Simulation summary

| compound | symmetry | system | functional | remark | result |
|---|---|---|---|---|---|
| cubic Ti₆RhPd | Pm3̄, no. 200 | - | r2SCAN meta-GGA | - | electronic DOS in a window of about ±0.2 eV centered on the Fermi energy 1.372 states/eV per atom |
| cubic Fe₄PtPd | F4̄3m, no. 216 | +2% uniaxial strain along [001], other dimensions held | BEEF-vdW | - | electronic DOS in a window of about ±0.2 eV centered on the Fermi energy 0.733 states/eV per atom; spin polarization P close to the Fermi level -7.16 %; highest spin magnetic moment among all atomic sites 2.405 μ_B |
| Ni7SiAs2 | I4/mmm | - | GGA-PBEsol | - | electronic DOS in a window of about ±0.2 eV centered on the Fermi energy 0.410 states/eV per atom |
| Y2AgGe6 | Amm2 | - | GGA-PBEsol | doubtful: the k-mesh, or the interpolation on it, may be too coarse | electronic DOS in a window of about ±0.2 eV centered on the Fermi energy 0.267 states/eV per atom |
| rhombohedral Rh₂RuAl₄ | R3m, no. 160 | - | HSE06 hybrid DFT | doubtful: the average over energy may be far from the value at the Fermi level itself, and can even change the other way | electronic DOS in a window of about ±0.2 eV centered on the Fermi energy 0.481 states/eV per atom |
| InGaCuO4 | R3m | - | r2SCAN-L | - | electronic DOS in a window of about ±0.2 eV centered on the Fermi energy 0.263 states/eV per atom; spin polarization P close to the Fermi level -96.41 %; highest spin magnetic moment among all atomic sites 0.641 μ_B |
| tetragonal MnNi₆Cu | P4/mmm, no. 123 | - | r2SCAN meta-GGA | - | electronic DOS in a window of about ±0.2 eV centered on the Fermi energy 0.764 states/eV per atom; spin polarization P close to the Fermi level -58.90 %; Voigt–Reuss–Hill shear modulus 92.84 GPa; Young's modulus (Voigt–Reuss–Hill average) 240.5 GPa; single-crystal elastic constant C11 263.4 GPa; single-crystal elastic constant C12 164.3 GPa |
| AgCuBr6 | R-3 | - | vdW-DF3-opt2 | - | electronic DOS in a window of about ±0.2 eV centered on the Fermi energy 1.242 states/eV per atom |
| tetragonal MnPd₂Ag | P4/mmm, no. 123 | at 16 GPa | GGA-PBEsol | - | electronic DOS in a window of about ±0.2 eV centered on the Fermi energy 0.320 states/eV per atom; average band velocity magnitude at E_F 5.842 10⁵ m/s; spin polarization P close to the Fermi level 40.82 %; highest spin magnetic moment among all atomic sites 3.872 μ_B |
| cubic PtAg | Pm3̄m, no. 221 | - | HSE06 hybrid DFT | - | electronic DOS in a window of about ±0.2 eV centered on the Fermi energy 0.385 states/eV per atom; average band velocity magnitude at E_F 7.811 10⁵ m/s |
| orthorhombic Ir₂NiCuAl₆ | Amm2, no. 38 | - | GGA-PBEsol | - | electronic DOS in a window of about ±0.2 eV centered on the Fermi energy 0.337 states/eV per atom |
| TiMoCo3Al3 | P-4m2 | - | HSE06 hybrid DFT | - | electronic DOS in a window of about ±0.2 eV centered on the Fermi energy 0.328 states/eV per atom |
| monoclinic Ta₇Nb | C2/m, no. 12 | - | r2SCAN meta-GGA | - | electronic DOS in a window of about ±0.2 eV centered on the Fermi energy 1.308 states/eV per atom |
| cubic SrNbF₆ | Fm3̄m, no. 225 | - | DFT-LDA | doubtful: the average over energy may be far from the value at the Fermi level itself, and can even change the other way | electronic DOS in a window of about ±0.2 eV centered on the Fermi energy 1.608 states/eV per atom |
| orthorhombic Co₂Se | Cmcm, no. 63 | on the lattice of Co2Te | r2SCAN+rVV10 | - | electronic DOS in a window of about ±0.2 eV centered on the Fermi energy 0.805 states/eV per atom; spin polarization P close to the Fermi level -41.47 %; highest spin magnetic moment among all atomic sites 1.835 μ_B |
| PdAuSn6 | R-3 | - | HSE06 hybrid DFT | - | electronic DOS in a window of about ±0.2 eV centered on the Fermi energy 0.363 states/eV per atom |